According to DFT-r2SCAN, an H atom (of a hydroxyl; nearest O at 0.990 and 1.81 Å; its O has Ga at 1.94 Å (which has 4 O), Zn at 2.07 Å (4 O), Zn at 2.44 Å (5 O)) at interstitial H (charge -1; as a hydroxyl; nearest metals Ga at 2.4 Å, Ga at 2.5 Å, Zn at 2.5 Å, Zn at 3.2 Å and In at 3.4 Å) in InGaZnO₄ in a low-density amorphous state at 4.75 g/cm³ (remark: such values missed their lab check, which had only other elements; a learned potential made the glass; metals trap two of the electrons, and in HSE06 such forms are almost never as stable as charge +1; includes a lasting rearrangement of the glass) has a ²H C_Q of 0.223 MHz and an electric field gradient asymmetry parameter of 0.04.